First-principles data

When Y3Cu11 in Immm is calculated with r²SCAN, the shear elastic modulus is 36 GPa and the tensile modulus is 97 GPa.
We ran r2SCAN+rVV10 on InHgPTe in No. 160 and found that its shear elastic modulus is 20 GPa and its tensile modulus is 53 GPa.